Formula & Case & Method & Remark & r(N-H) [Å] & Bonded N–N distance [Å] & r(N-C) [Å] & Height relative to the topmost heavy atom of the surface before adsorption [Å] \\
\hline
bare monoclinic HfO2(-111) & N atom (bonded to H, N and C) of intact adsorbed benzotriazole, coverage 0.76 per nm² & r²SCAN+rVV10 & at best metastable, as a reacted form is lower & 1.01 & 1.32 & 1.36 & 1.8 \\